We ran DFT-r2SCAN on the fluorine-on-oxygen substitutional defect in InGaZnO<sub>4</sub> (amorphous) (at an O site originally bonded to Ga at 1.90 Å, Zn at 2.13 Å, In at 2.18 Å, In at 2.25 Å, Fermi level at the conduction band minimum, against ½F2 and ½O2) (remark: a learned potential made the glass; not checked against measurements; one site in one model) and found that its E<sub>f</sub> (q = +1) is -0.98 eV.

We ran rev-vdW-DF2 on CH<sub>3</sub>CCHC(CH<sub>2</sub>)O* on Mo(110) (remark: this method missed its lab check) and found that its energy of formation from CH<sub>4</sub>(g), H<sub>2</sub>O(g) and H<sub>2</sub>(g) is 2.43 eV.

When cyclo[C(C(CH)(CH2))CH(O)CHC(C)CHCH] adsorbed on Ru(0001) is calculated with RPBE//rev-vdW-DF2 (remark: the same calculation in rev-vdW-DF2 missed its lab check), the energy of formation from CH<sub>4</sub>(g), H<sub>2</sub>O(g) and H<sub>2</sub>(g) is 13.64 eV.

When adsorbed cyclo-CH(O)CHCH<sub>2</sub>CHCHCH on the (211) surface of rhodium is calculated with RPBE//rev-vdW-DF2 (remark: the same calculation in rev-vdW-DF2 missed its lab check), the energy of formation from H<sub>2</sub>O(g), CH<sub>4</sub>(g) and H<sub>2</sub>(g) is 7.75 eV.